Calculated properties

GGA-PBEsol predicts that a Ti substitutional on W (next to 10 Si) in W3MoGeSi7 (space group Amm2, No. 38) (site fraction 1/6) (remark: doubtful: it includes the strain energy of another functional's geometry) has a substitution energy of -0.56 eV.

r²SCAN gives In substituting for Mg (site 2 of 2) in Mg6AlSn (space group P-6m2) (1 in 18) a substitution energy of 0.04 eV.

GGA-PBE gives a S substitutional on N in rock-salt scandium(III) nitride (site fraction 1/16) (remark: doubtful: it includes the strain energy of another functional's geometry) a substitution energy of 0.99 eV.

PET-OMat-S (machine-learned potential) gives an Al substitutional on Ge (site 2 of 4) in Ge2SiN4 (space group Pm, No. 6) (site fraction 1/8) a substitution energy of -1.54 eV.

DFT-LDA predicts that Au substituting for Rh in Zr2Rh (space group I4/mcm) (1 in 8) (remark: doubtful: it includes the strain energy of another functional's geometry) has a substitution energy of 0.28 eV.

DFT-LDA predicts that an Al substitutional on Si in TaSiC2 (space group P6_3mc, No. 186) (site fraction 1/8) (remark: doubtful: it includes the strain energy of another functional's geometry) has a substitution energy of -0.26 eV.

r²SCAN gives a Zr substitutional on Ta in TiTaC2 (space group R-3m, No. 166) (site fraction 1/8) a substitution energy of -0.46 eV.

r²SCAN gives a Te substitutional on Se in NiAsSe (space group P2_13, No. 198) (site fraction 1/8) (remark: doubtful: it includes the strain energy of another functional's geometry) a substitution energy of 0.54 eV.

GGA-PBEsol predicts that an Al substitutional on Si (site 1 of 4) in TiTaSi4 (space group C2, No. 5) (site fraction 1/20) has a substitution energy of -0.22 eV.

LAK gives W substituting for Ta in TaNbN2 (space group P-6m2) (1 in 8) (remark: doubtful: it includes the strain energy of another functional's geometry) a substitution energy of 1.90 eV.

GGA-PBE predicts that a Bi substitutional on Si in 3C-carborundum (space group F-43m, No. 216) (site fraction 1/27) (remark: doubtful) has a substitution energy of 5.77 eV.

r²SCAN predicts that a La substitutional on Th in ThWB4 (space group Cmmm, No. 65) (site fraction 1/4) has a substitution energy of 0.43 eV.

r²SCAN+SOC predicts that Ba substituting for Y in rock-salt YP (space group Fm-3m) (1 in 16) (remark: doubtful: it includes the strain energy of another functional's geometry) has a substitution energy of 3.01 eV.

GGA-PBE gives an Al substitutional on Si (next to 4 Pd and 2 Pt) in PtPdSi2 (space group P4mm, No. 99) (site fraction 1/16) a substitution energy of -1.08 eV.

PET-OMat-S (machine-learned potential) predicts that a Cu substitutional on Mn in MnS (manganous sulfide) (space group R-3m, No. 166) (site fraction 1/14) has a substitution energy of 0.66 eV.

GGA-PBEsol gives Al substituting for Si in orthorhombic TiNiSi (space group Pnma) (1 in 8) a substitution energy of 1.59 eV.

GGA-PBE gives a B substitutional on Si (site 2 of 4) in Ge2Si (space group Pm, No. 6) (site fraction 1/8) a substitution energy of 0.80 eV.

SCAN predicts that N substituting for C (next to 6 Ti) in NbTi3C4 (space group R-3m) (1 in 16) (remark: doubtful: it includes the strain energy of another functional's geometry) has a substitution energy of -2.09 eV.

MACE-MPA-0 (machine-learned potential) predicts that Ga substituting for Al (next to 1 As and 3 P) in Al3P2As (space group Imm2) (1 in 15) has a substitution energy of 0.38 eV.

r²SCAN+rVV10 predicts that a Co substitutional on Pt (site 3 of 4) in Pt4GeSi3 (space group Pm, No. 6) (site fraction 1/16) (remark: doubtful: it includes the strain energy of another functional's geometry) has a substitution energy of 0.37 eV.

PET-MAD-S 1.6 (machine-learned potential) predicts that a Cu substitutional on Zn in ZnSnPAs (space group Pmm2, No. 25) (site fraction 1/8) has a substitution energy of 0.90 eV.

MACE-MPA-0 (machine-learned potential) predicts that a Si substitutional on P in a sheet of Ge2PBr (biaxially strained in plane by +2%, doped at 1 in 8) has a substitution energy of 0.40 eV.

PET-OMat-S (machine-learned potential) gives a Bi substitutional on vanadium in WVS4 (space group P-6m2, No. 187) (site fraction 1/4) (remark: doubtful: it includes the strain energy of another functional's geometry) a substitution energy of 5.17 eV.

SCAN gives a Pb substitutional on Ga (site 4 of 5) in Ga5AlSb6 (space group P3m1, No. 156) (site fraction 1/15) (remark: doubtful: it includes the strain energy of another functional's geometry) a substitution energy of 0.92 eV.

PET-OMAD-S (machine-learned potential) gives an In substitutional on Ge in alpha-germanium(II) telluride (space group R3m, No. 160) (-1.5% biaxial strain in the (0001) plane, 1/16 doping) a substitution energy of -0.30 eV.

PET-OMAD-S (machine-learned potential) gives a Ge substitutional on Al (site 2 of 5) in WCrAl10 (space group P312, No. 149) (site fraction 1/30) a substitution energy of 0.70 eV.

SevenNet-0 (machine-learned potential) gives Ge substituting for N in willemite-II Si3N4 (space group I-43d) (1 in 16) a substitution energy of 6.77 eV.

r²SCAN+D3(BJ) gives a Sb substitutional on Mo in WMoS2Te2 (space group Cm, No. 8) (site fraction 1/6) a substitution energy of 4.69 eV.

GGA-PBEsol predicts that Al substituting for Sn in SnSi9 (space group R3m) (1 in 4) has a substitution energy of -0.18 eV.

PET-OMat-S (machine-learned potential) gives an Au substitutional on Ni in NiFeSb (space group R3m, No. 160) (site fraction 1/8) (remark: doubtful) a substitution energy of 1.03 eV.

GGA-PBE gives a Ga substitutional on Si (next to 4 Si) in SiGe (space group P-6m2, No. 187) (site fraction 1/36) (remark: doubtful) a substitution energy of 0.03 eV.

DFT-LDA gives a Hf substitutional on Sc in Sc4Ir7Si6 (space group Im-3m, No. 229) (site fraction 1/8) (remark: doubtful: it includes the strain energy of another functional's geometry) a substitution energy of 0.10 eV.